When RbPCl3F [P1, no. 1] is calculated with HSE06, the V/N is 32 Å³/atom.
When ordered Cd0.2Zn0.8Se0.8Te0.2 [R3m, no. 160] (P = 2 GPa) is calculated with PBEsol+U, the V/N is 23 Å³/atom.
We ran MACE-MPA-0 (machine-learned potential) on ZrIrAuIn [F-43m, no. 216] and found that its V/N is 19 Å³/atom.
When YTi2N3 [I4/mmm, no. 139] (P = 4.5 GPa) is calculated with HSE06, the V/N is 11 Å³/atom.